Formula, Space group, System, Method, Remark, Density of states within about 0.4 eV of the Fermi level [states/eV per atom]
NbHfSe2Te2, Cm, -, r2SCAN+D3(BJ), "doubtful: the average over energy may be far from the value at the Fermi level itself, and can even change the other way", 0.481
Mg2Ca6Ba, P4/mmm, "V(Mg)^{×} center, 36-atom cell", DFT (PBEsol), -, 1.252